Calculated properties

When the recoil ejection of SiH2 from the surface of Si(111), with one H on each top Si atom, then modified (added HCl: 1.7 per nm²) (kick along the outward normal to the group SiH2 as a whole, which has 2 Si-Si bonds to the surface and whose Si lies 0.93 Å below the highest atom, 1.15 nm² cell at 0 K, one trajectory after a recoil of 6.658 eV) is calculated with r2SCAN molecular dynamics, the greatest force pulling the SiH2 back is 3.45 eV/Å, the rise of the SiH2 at the greatest force is 1.13 Å, the angle of its flight from the normal (as the SiH2 comes clear) is 7 degrees, the kinetic energy of its lateral motion (as the SiH2 comes clear) is 0.01 eV, the kinetic energy of its rotation and vibration (as the SiH2 comes clear) is 0.00 eV and the kinetic energy of the slab (as the SiH2 comes clear) is 0.45 eV.